Calculations on the reaction Ru(CO)3(dmbd·H)* + H2 → RuH(CO)3(dmbd·H)* + H* (with that H on an atom that held the fragment) on amorphous Ta2O5 with 4.7 OH per nm², carrying the product of O-H* + Ru(dmbd)(CO)3 → O-Ru(CO)3(dmbd·H)* (1.27 nm² cell, gas at 10 Pa) with transition-state theory on r2SCAN+rVV10 (remark: not checked against measurements; one patch of a glass that a learned potential made; the precursor's own reaction is doubtful; the saddle may be that of another motion; the slab has a lower form; with estimated vibrations) yield a log10 of the prefactor of the reaction from the adsorbed state in s⁻¹ (250 °C) of 10.7 and a log10 of the rate constant of the reaction from the adsorbed state in s⁻¹ (250 °C) of 0.2. With DFT-LDA, we obtain for polar orthorhombic (Pca21) Hf0.5Zr0.5O2 ((111) film at +1% biaxial strain, one quasi-random Hf16Zr16O64 cell) (remark: not checked against measurements) a mean static permittivity (at fixed strain) of 23.7, a static permittivity normal to the film (at fixed strain) of 23.1, a mean optical permittivity of 5.33, a static permittivity along the long axis a (at fixed strain) of 20.7, a static permittivity along b (at fixed strain) of 26.2 and a static permittivity along the polar axis c (at fixed strain) of 24.0. With DD-r2SCAN, we obtain for Hf on Mg's site in MgO (space group Fm-3m) (in its lowest form at each charge) (remark: not checked against measurements) a transition level above valence band (+2/+1) of 6.64 eV, a pressure coefficient of the transition level's height above the valence band (+2/+1) of -6 meV/GPa and a pressure coefficient of the transition level's depth below the conduction band (+2/+1) of 71 meV/GPa. Calculations on the gas-phase reaction [Hf(SMe)4]2 → 2 Hf(SMe)4 with ωB97M(2)//PBE0-D3(BJ) (remark: not checked against measurements) yield a dissociation enthalpy at 298 K of 192.6 kJ/mol. Calculations on SiHN(CH3)2 adsorbed on tetragonal MoSi2(110) with mixed Mo/Si termination with rev-vdW-DF2 (remark: this method missed its lab check) yield a formation energy (against CH4(g), NH3(g), SiH4(g) and H2(g)) of 0.21 eV. With transition-state theory on rev-vdW-DF2//r2SCAN+rVV10, we obtain for bis(cyclopentadienyl)dihydridomolybdenum adsorbed on TiN(111) capped by 1 ML O in the next-layer N positions, with one in three O bearing H (0.93 nm² cell) (remark: not checked against measurements) a Arrhenius activation energy of molecular desorption (250 °C) of 0.85 eV, a log10 of the rate constant of molecular desorption in s⁻¹ (150 °C) of 7.4, a log10 of the rate constant of molecular desorption in s⁻¹ (250 °C) of 9.3, a log10 of the rate constant of molecular desorption in s⁻¹ (350 °C) of 10.6 and a log10 of the rate constant of molecular desorption in s⁻¹ (450 °C) of 11.5. With HSE06 ΔSCF on r2SCAN+rVV10 geometries, we obtain for an O atom (in C5H6F3O2; bonded to H and C; donating an H bond to O) of reacted trifluoroacetylacetone (enol) (turned into C5H6F3O2 (with H from the slab, on Si)) on Si(100)-(2×1) with two H atoms per dimer, one at each end (coverage 0.85 per nm²) (remark: not checked against measurements; other products may be lower) a core-level O 1s binding-energy shift (relative to O bonded to C in gaseous Htfac) of -0.40 eV. Calculations on a Zn atom (bonded to 4 O at 1.87 to 2.31 Å) in InGaZnO4 in a low-density amorphous state at 5.53 g/cm³ (defect-free, quenched sample 2) with LAK on r2SCAN geometries (remark: such values missed their lab check; a learned potential made the glass) yield a quadrupole coupling C_Q of ⁶⁷Zn of 42.8 MHz.